Calculated properties

[r2SCAN ΔSCF on r2SCAN+rVV10 geometries] HfO2 (amorphous, 6.7 surface OH per nm²), surface O atom (bonded to 2 H and Hf; donating an H bond to O; 3.0 Å below the adsorbate-free surface's top heavy atom) beside reacted SiBr4 (split into Br3Si (on O) and Br (on Hf)), coverage 0.84 per nm² (remark: its lab check passed, but had no case like this; one small patch, and a learned potential made the glass; other products may be lower): core-level O 1s binding energy (from the vacuum level of the adsorbate-free surface, calibrated to one measured line) = 537.39 eV, core-level O 1s binding-energy shift (relative to the substrate's own line) = 3.04 eV, initial-state part of the O 1s shift (relative to the substrate's own line) = 1.49 eV, final-state (screening) part of the O 1s shift (relative to the substrate's own line) = 1.55 eV